First-principles data

cubic MgAgBi [F-43m, no. 216]; GGA-PBEsol (remark: without LO-TO splitting); ω_max(Γ): 163 cm^-1
trigonal GaInBP3 [P3m1, no. 156]; GGA-PBEsol; mean atomic volume: 18.8 Å³/atom